With ωB97X-D3(BJ), we obtain for the reactant complex of the gas-phase protolysis Ti(N(CH3)2)2Cl2 + CH3OH → Ti(N(CH3)2)2(CH3O)Cl + HCl (singlet) a r_H–Cl (bond formed during the reaction) of 2.57 angstrom and a Mayer bond order for the hydrogen–chlorine bond established in the course of the reaction of 0.03.
Calculations on the reactant-side complex (MoCl5 + SiH3OH → Mo(OSiH3)Cl4 + HCl, gas phase) (doublet; second reactant: a molecular model of a lone silanol, in its smallest model; surface modeled: silica) with ωB97X-D3(BJ) yield a r_H–Cl (bond formed during the reaction) of 2.50 angstrom and a Mayer bond order for the hydrogen–chlorine bond established in the course of the reaction of 0.02.